{"formula": "bare Ru(0001) surface", "case": "(cyclopentadienyl)tris(dimethylamido)hafnium adsorbed on a full inhibitor layer of 1,3-dimethylimidazol-2-ylidene (bound by IMe → C5H7N2* + ½ H2; 3.8 per nm²), less one molecule per cell,, A = 1.57 nm² per cell", "xc": "r2SCAN+rVV10", "nearest molecule-to-inhibitor H-H distance [Å]": 2.09, "Hf height of the precursor above the pristine layer's top heavy atom [Å]": 2.1, "Bader charge of the adsorbate [e]": -0.04}
{"formula": "bare Cu(111) surface", "case": "bis(cyclopentadienyl)cobalt adsorbed on a full inhibitor layer of aniline (bound by aniline → C6H6N* + ½ H2; 5.4 per nm²), A = 1.48 nm² per cell", "xc": "r2SCAN+rVV10", "nearest molecule-to-inhibitor H-H distance [Å]": 2.20, "Co height of the precursor above the pristine layer's top heavy atom [Å]": 3.7, "Bader charge of the adsorbate [e]": 0.27}
{"formula": "bare TiN(100) surface", "case": "bis(tert-butylimido)bis(dimethylamido)molybdenum adsorbed on a full inhibitor layer of trimethoxy(propyl)silane (bound by Si(nPr)(OMe)3 → SiC5H13O2* + CH3O*; 1.7 per nm²), A = 1.78 nm² per cell", "xc": "r2SCAN+rVV10", "remark": "its electronic state is in doubt", "nearest molecule-to-inhibitor H-H distance [Å]": 2.11, "Mo height of the precursor above the pristine layer's top heavy atom [Å]": 3.4, "Bader charge of the adsorbate [e]": 0.01}
{"formula": "bare W(110)", "case": "tetrakis(ethylmethylamido)hafnium adsorbed on a full inhibitor layer of ethanol (bound by EtOH → C2H5O* + ½ H2; 6.7 per nm²), 1.48 nm² cell", "xc": "r2SCAN+rVV10", "nearest molecule-to-inhibitor H-H distance [Å]": 2.23, "Hf height of the precursor above the pristine layer's top heavy atom [Å]": 3.7, "Bader charge of the adsorbate [e]": 0.01}